## baddeleyite-type hafnium oxide, strontium–zirconium complex (Sr_Hf–Zr_Hf), charge -1, spin 1/2, about C1 symmetry, nucleus: Hf with 7 O at 2.02 to 2.42 Å, 2.03 Å from the atom with the most spin
HSE06 results
remark: the isotropic part lacks core polarization
¹⁷⁷Hf principal hyperfine coupling constant (smallest in magnitude): -23.1 MHz
hafnium-177 hyperfine interaction tensor eigenvalue with the middle absolute value: -24.0 MHz
¹⁷⁷Hf HFC principal value A_ii (greatest in magnitude): -26.3 MHz